Relaxed structures from a DFT study of the aqueous cleavage of the Hf-O bond of Hf(OH)F2-OHf(OH)3 (a cluster model of HfO2) by F⁻; 3 further explicit waters

They can include metastable forms and fragments. Learned potentials proposed many of the starting structures.

The reactants' complex (3 F, 10 H, 2 Hf and 8 O atoms, charge -1, singlet), relaxed in B3LYP-D4 in a continuum of water:
23
pbc="F F F"
O 0.891 -1.095 1.797
Hf -0.855 -1.498 0.791
O -0.879 -1.39 -1.261
O -0.707 -3.457 0.889
O -0.964 0.697 0.674
Hf 0.234 2.215 -0.263
O -1.311 3.02 -1.231
F 1.691 3.282 -1.129
F 0.152 3.382 1.35
F 2.916 0.034 -1.514
O -2.618 -1.318 1.771
O 1.937 1.01 0.584
O 0.551 0.733 -1.904
H 1.492 -1.825 2.004
H -0.734 -2.197 -1.775
H -0.63 -4.413 0.933
H -1.834 2.771 -2.004
H -1.838 1.024 0.938
H -3.087 -2.113 2.061
H 1.618 0.221 1.116
H 2.464 0.605 -0.19
H 1.52 0.405 -1.876
H -0.01 -0.09 -1.762

The products' complex (3 F, 10 H, 2 Hf and 8 O atoms, charge -1, singlet), relaxed in B3LYP-D4 in a continuum of water:
23
pbc="F F F"
O -1.354 1.517 0.591
Hf -2.355 -0.199 0.049
O -3.688 -0.202 1.554
O -3.778 -0.375 -1.387
O -1.419 -1.892 0.532
Hf 2.585 -0.226 0.263
O 3.974 -1.29 -0.75
F 3.727 1.434 0.338
F 1.302 -1.812 0.208
F 3.165 -0.73 2.138
O -0.968 0.07 -1.722
O 1.028 0.915 1.511
O 1.487 0.588 -1.324
H -1.773 2.086 1.253
H -4.513 0.295 1.637
H -3.572 -0.251 -2.324
H 4.871 -0.997 -0.957
H -0.444 -1.935 0.431
H -1.015 -0.598 -2.422
H 0.114 1.159 1.155
H 0.918 0.683 2.445
H 0.033 0.28 -1.571
H 1.676 1.479 -1.648

An intermediate (3 F, 10 H, 2 Hf and 8 O atoms, charge -1, singlet), relaxed in B3LYP-D4 in a continuum of water:
23
pbc="F F F"
O 1.511 0.84 0.705
Hf -0.141 1.672 -0.599
O -0.534 3.093 0.772
O -1.731 2.145 -1.748
O -1.212 0.043 0.381
Hf -0.857 -1.997 1.085
O 0.955 -1.325 1.923
F -2.657 -2.464 0.272
F -0.57 -3.906 1.657
F -1.778 -1.564 2.842
O 1.336 2.64 -1.597
O 0.399 -0.075 -1.954
O 0.152 -2.301 -0.726
H 1.345 -0.036 1.222
H 0.035 3.376 1.5
H -2.066 1.649 -2.506
H 1.018 -1.191 2.879
H -2.153 0.277 0.428
H 2.033 2.236 -2.13
H 0.345 -1.001 -1.513
H 1.243 -0.029 -2.428
H 2.397 0.786 0.318
H 0.932 -2.87 -0.783

An intermediate (3 F, 10 H, 2 Hf and 8 O atoms, charge -1, singlet), relaxed in B3LYP-D4 in a continuum of water:
23
pbc="F F F"
O 1.328 0.417 -1.133
Hf -0.186 -1.263 -0.602
O 1.356 -2.551 -0.95
O -1.564 -2.759 -0.425
O 0.08 -0.787 1.297
Hf 0.229 0.841 2.468
O 1.581 1.668 1.083
F 0.108 2.712 3.3
F 1.689 0.204 3.693
F -1.193 0.222 3.788
O -1.588 0.256 -0.938
O -0.309 -1.33 -2.967
O -1.492 1.647 1.217
H 2.195 0.087 -1.414
H 1.867 -2.701 -1.755
H -2.475 -2.56 -0.168
H 1.813 2.606 1.081
H -1.582 1.173 0.312
H -1.717 0.732 -1.769
H -0.578 -0.526 -3.439
H 0.469 -1.667 -3.44
H 1.493 0.981 -0.291
H -1.524 2.601 1.05

A reactant or product on its own (2 F, 4 H, 2 Hf and 5 O atoms, singlet), relaxed in B3LYP-D4 in a continuum of water:
13
pbc="F F F"
O 1.683 0.067 -0.685
Hf -0.242 -0.059 -1.223
O -0.786 1.502 -2.319
O -0.652 -1.761 -2.159
O -1.192 -0.038 0.526
Hf -0.588 0.004 2.372
O 1.368 0.144 2.162
F -1.04 -1.706 3.243
F -1.284 1.608 3.284
H 2.404 -0.442 -1.083
H -0.493 2.421 -2.253
H -0.869 -1.86 -3.098
H 1.692 0.121 1.233
